4H-silicon carbide (P63mc), interstitial C adjacent to interstitial C, 4H polytype, charge +1, Cs symmetry, atom: one of the defect's two C, with 2 C and 1 Si as neighbours
functional: r²SCAN
on-site IFC along the stiffest principal axis (rest of the lattice fixed): 86.7 eV/Å²
middle eigenvalue of the on-site force-constant matrix with all other atoms held fixed: 35.7 eV/Å²
self-force constant along the softest principal axis with the rest of the lattice frozen: 7.51 eV/Å²

zinc-blende gallium arsenide, O-on-As substitution adjacent to the H interstitial, charge +2, Cs symmetry, atom: the defect's O, with 1 H and 2 Ga as neighbours
functional: r²SCAN
on-site IFC along the stiffest principal axis (rest of the lattice fixed): 48.3 eV/Å²
middle eigenvalue of the on-site force-constant matrix with all other atoms held fixed: 8.66 eV/Å²
self-force constant along the softest principal axis with the rest of the lattice frozen: 4.06 eV/Å²

zinc-blende ZnSe, In-on-Zn substitution adjacent to a N-on-Se substitution, charge 0, C3v symmetry, atom: the defect's N, with 3 Zn and 1 In as neighbours
functional: r²SCAN
on-site IFC along the stiffest principal axis (rest of the lattice fixed): 14.4 eV/Å²
middle eigenvalue of the on-site force-constant matrix with all other atoms held fixed: 12.6 eV/Å²
self-force constant along the softest principal axis with the rest of the lattice frozen: 12.6 eV/Å²

MgO (Fm-3m), B on Mg's site next to F on O's site, charge 0, Cs symmetry, atom: the defect's F, with 3 Mg as neighbours
functional: r²SCAN
on-site IFC along the stiffest principal axis (rest of the lattice fixed): 17.3 eV/Å²
middle eigenvalue of the on-site force-constant matrix with all other atoms held fixed: 7.76 eV/Å²
self-force constant along the softest principal axis with the rest of the lattice frozen: 7.10 eV/Å²

alpha-quartz GeO2 (P3121), P on Ge's site, charge +1, C2 symmetry, atom: the defect's P, with 4 O as neighbours
functional: r²SCAN
on-site IFC along the stiffest principal axis (rest of the lattice fixed): 65.3 eV/Å²
middle eigenvalue of the on-site force-constant matrix with all other atoms held fixed: 60.8 eV/Å²
self-force constant along the softest principal axis with the rest of the lattice frozen: 58.5 eV/Å²

alpha-Al2O3 (R-3c), Ca on Al's site next to N on O's site, charge 0, C1 symmetry, atom: the defect's N, with 1 O, 3 Al and 1 Ca as neighbours
functional: r²SCAN
on-site IFC along the stiffest principal axis (rest of the lattice fixed): 30.2 eV/Å²
middle eigenvalue of the on-site force-constant matrix with all other atoms held fixed: 23.7 eV/Å²
self-force constant along the softest principal axis with the rest of the lattice frozen: 22.1 eV/Å²

ferroelectric orthorhombic hafnium oxide, Sc-on-Hf substitution adjacent to the H interstitial, charge 0, C1 symmetry, atom: the defect's H, with 1 O, 1 Sc and 1 Hf as neighbours
functional: r²SCAN
on-site IFC along the stiffest principal axis (rest of the lattice fixed): 45.9 eV/Å²
middle eigenvalue of the on-site force-constant matrix with all other atoms held fixed: 2.76 eV/Å²
self-force constant along the softest principal axis with the rest of the lattice frozen: 2.09 eV/Å²
harmonic ZPE(H) − ZPE(D): 91 meV

anatase (titanium dioxide), N-on-O substitution adjacent to a N-on-O substitution, charge +4, C2 symmetry, atom: the other of the defect's two N, with 1 N and 2 Ti as neighbours
functional: r²SCAN
on-site IFC along the stiffest principal axis (rest of the lattice fixed): 141.8 eV/Å²
middle eigenvalue of the on-site force-constant matrix with all other atoms held fixed: 6.63 eV/Å²
self-force constant along the softest principal axis with the rest of the lattice frozen: 3.51 eV/Å²

rutile tin dioxide (P42/mnm), F-on-O substitution adjacent to a N-on-O substitution, charge 0, C2v symmetry, atom: the defect's F, with 3 Sn as neighbours
functional: r²SCAN
on-site IFC along the stiffest principal axis (rest of the lattice fixed): 13.4 eV/Å²
middle eigenvalue of the on-site force-constant matrix with all other atoms held fixed: 5.17 eV/Å²
self-force constant along the softest principal axis with the rest of the lattice frozen: 2.67 eV/Å²

cubic boron arsenide (F-43m), B vacancy adjacent to the H interstitial, charge 0, C3v symmetry, atom: the defect's H, with 1 As as neighbours
functional: r²SCAN
on-site IFC along the stiffest principal axis (rest of the lattice fixed): 16.7 eV/Å²
middle eigenvalue of the on-site force-constant matrix with all other atoms held fixed: 1.18 eV/Å²
self-force constant along the softest principal axis with the rest of the lattice frozen: 1.17 eV/Å²
harmonic ZPE(H) − ZPE(D): 58 meV

zinc-blende InP (F-43m), N on P's site next to O on P's site, charge +1, Cs symmetry, atom: the defect's O, with 3 In as neighbours
functional: r²SCAN
remark: the structure may be metastable in r2SCAN
on-site IFC along the stiffest principal axis (rest of the lattice fixed): 8.52 eV/Å²
middle eigenvalue of the on-site force-constant matrix with all other atoms held fixed: 8.47 eV/Å²
self-force constant along the softest principal axis with the rest of the lattice frozen: 2.75 eV/Å²

A-type lanthanum oxide, Si-on-La substitution adjacent to a Sr-on-La substitution, charge 0, C1 but nearly Cs symmetry, atom: the defect's Si, with 4 O as neighbours
functional: r²SCAN
on-site IFC along the stiffest principal axis (rest of the lattice fixed): 43.0 eV/Å²
middle eigenvalue of the on-site force-constant matrix with all other atoms held fixed: 41.8 eV/Å²
self-force constant along the softest principal axis with the rest of the lattice frozen: 35.1 eV/Å²

cubic yttrium oxide (Ia-3), Al-on-Y substitution adjacent to interstitial O, charge +2, C1 symmetry, atom: the defect's Al, with 5 O as neighbours
functional: r²SCAN
on-site IFC along the stiffest principal axis (rest of the lattice fixed): 25.1 eV/Å²
middle eigenvalue of the on-site force-constant matrix with all other atoms held fixed: 18.5 eV/Å²
self-force constant along the softest principal axis with the rest of the lattice frozen: 13.6 eV/Å²

alpha-tin monoxide, H interstitial, charge +1, C1 but nearly Cs symmetry, atom: the defect's H, with 1 O as neighbours
functional: r²SCAN
remark: the structure may be metastable in r2SCAN
on-site IFC along the stiffest principal axis (rest of the lattice fixed): 37.3 eV/Å²
middle eigenvalue of the on-site force-constant matrix with all other atoms held fixed: 3.92 eV/Å²
self-force constant along the softest principal axis with the rest of the lattice frozen: 2.27 eV/Å²
harmonic ZPE(H) − ZPE(D): 88 meV

wurtzite gallium nitride (P63mc), F-on-N substitution adjacent to a Sn-on-Ga substitution, charge +1, C1 but nearly Cs symmetry, atom: the defect's F, with 3 Ga as neighbours
functional: r²SCAN
on-site IFC along the stiffest principal axis (rest of the lattice fixed): 8.04 eV/Å²
middle eigenvalue of the on-site force-constant matrix with all other atoms held fixed: 6.41 eV/Å²
self-force constant along the softest principal axis with the rest of the lattice frozen: 5.91 eV/Å²

ordered Hf0.5Zr0.5O2 (Pc), C-on-O substitution adjacent to a Sc-on-Hf substitution, polar orthorhombic phase, Hf and Zr in alternate (001) planes, charge +2, at a 3-fold site of O, C1 symmetry, atom: the defect's C, with 2 O, 1 Zr, 1 Sc and 1 Hf as neighbours
functional: r²SCAN
on-site IFC along the stiffest principal axis (rest of the lattice fixed): 39.8 eV/Å²
middle eigenvalue of the on-site force-constant matrix with all other atoms held fixed: 25.3 eV/Å²
self-force constant along the softest principal axis with the rest of the lattice frozen: 10.4 eV/Å²

zincite (zinc oxide), Li-on-Zn substitution adjacent to the Li interstitial, charge 0, Cs symmetry, atom: the defect's Li with the shorter distance to its nearest O, with 3 O, 1 Li and 4 Zn as neighbours
functional: r²SCAN
remark: the structure may be metastable in r2SCAN
on-site IFC along the stiffest principal axis (rest of the lattice fixed): 9.26 eV/Å²
middle eigenvalue of the on-site force-constant matrix with all other atoms held fixed: 4.21 eV/Å²
self-force constant along the softest principal axis with the rest of the lattice frozen: 3.11 eV/Å²

bixbyite scandium oxide, N-on-O substitution adjacent to a Sc vacancy, charge +1, C1 symmetry, atom: the defect's N, with 2 O and 2 Sc as neighbours
functional: r²SCAN
on-site IFC along the stiffest principal axis (rest of the lattice fixed): 35.3 eV/Å²
middle eigenvalue of the on-site force-constant matrix with all other atoms held fixed: 23.9 eV/Å²
self-force constant along the softest principal axis with the rest of the lattice frozen: 2.31 eV/Å²

m-zirconia, N-on-O substitution adjacent to a Si-on-Zr substitution, charge -1, at a 4-fold site of O, C1 symmetry, atom: the defect's Si, with 3 O and 1 N as neighbours
functional: r²SCAN
on-site IFC along the stiffest principal axis (rest of the lattice fixed): 37.6 eV/Å²
middle eigenvalue of the on-site force-constant matrix with all other atoms held fixed: 36.8 eV/Å²
self-force constant along the softest principal axis with the rest of the lattice frozen: 27.3 eV/Å²

wurtzite BeO (P63mc), B on Be's site next to F on O's site, charge -1, C1 symmetry, atom: the defect's B, with 2 O and 2 Be as neighbours
functional: r²SCAN
on-site IFC along the stiffest principal axis (rest of the lattice fixed): 30.8 eV/Å²
middle eigenvalue of the on-site force-constant matrix with all other atoms held fixed: 16.6 eV/Å²
self-force constant along the softest principal axis with the rest of the lattice frozen: 11.7 eV/Å²

diamond-cubic germanium, substitutional P adjacent to substitutional P, at the measured lattice, charge 0, D3d symmetry, atom: one of the defect's two P, with 3 Ge and 1 P as neighbours
functional: r²SCAN
remark: a nearby empty level may soften the modes too much; the cell may be too small; may depend on the cell's size and k-points
on-site IFC along the stiffest principal axis (rest of the lattice fixed): 11.5 eV/Å²
middle eigenvalue of the on-site force-constant matrix with all other atoms held fixed: 11.5 eV/Å²
self-force constant along the softest principal axis with the rest of the lattice frozen: 2.76 eV/Å²

hexagonal boron nitride, B-on-N antisite adjacent to the H interstitial, at the measured lattice, charge 0, Cs symmetry, atom: the defect's B, with 1 H and 3 B as neighbours
functional: r²SCAN
on-site IFC along the stiffest principal axis (rest of the lattice fixed): 42.2 eV/Å²
middle eigenvalue of the on-site force-constant matrix with all other atoms held fixed: 41.2 eV/Å²
self-force constant along the softest principal axis with the rest of the lattice frozen: 10.8 eV/Å²

zinc-blende GaP (F-43m), Si on Ga's site next to interstitial H, charge 0, C3v symmetry, atom: the defect's Si, with 1 H and 4 P as neighbours
functional: r²SCAN
on-site IFC along the stiffest principal axis (rest of the lattice fixed): 16.0 eV/Å²
middle eigenvalue of the on-site force-constant matrix with all other atoms held fixed: 15.9 eV/Å²
self-force constant along the softest principal axis with the rest of the lattice frozen: 13.8 eV/Å²